Computed values

Task: estimate the r²SCAN+rVV10 result for HgCd2SeS2 (Cmc21).
Answer: elastic shear modulus 14 GPa and Young's modulus 40 GPa

Q: What does r²SCAN give for trigonal WAlGe (No. 153)?
A: The elastic shear modulus is 127 GPa and the Young's modulus is 312 GPa.

Task: estimate the r²SCAN result for tetragonal MgCuGa2 (No. 123).
Answer: elastic shear modulus 21 GPa and Young's modulus 57 GPa

Task: estimate the r²SCAN result for NbMo6S8 (P-1).
Answer: elastic shear modulus 39 GPa and Young's modulus 99 GPa

Q: What does r²SCAN give for orthorhombic Rb3NbO4 (No. 62)?
A: The elastic shear modulus is 8 GPa and the Young's modulus is 23 GPa.

Task: estimate the r²SCAN+U result for triclinic NaSr8Cu3(AsO4)7(SO4) (No. 1).
Answer: elastic shear modulus 21 GPa and Young's modulus 55 GPa

Task: estimate the r²SCAN+rVV10 result for CdBeTe2 (Cc).
Answer: elastic shear modulus 24 GPa and Young's modulus 62 GPa

Task: estimate the r²SCAN result for Sc2TaC2Br (P-6m2).
Answer: elastic shear modulus 93 GPa and Young's modulus 228 GPa

Task: estimate the r²SCAN result for triclinic Na25ZrNb7O32 (No. 1).
Answer: elastic shear modulus 43 GPa and Young's modulus 109 GPa

Q: What does r²SCAN give for orthorhombic YTa3O9 (No. 26)?
A: The elastic shear modulus is 80 GPa and the Young's modulus is 199 GPa.

Task: estimate the r²SCAN result for orthorhombic ScHfW3C5 (No. 51).
Answer: elastic shear modulus 221 GPa and Young's modulus 538 GPa

Task: estimate the r²SCAN+rVV10 result for orthorhombic LaGaSb2 (No. 63).
Answer: elastic shear modulus 34 GPa and Young's modulus 85 GPa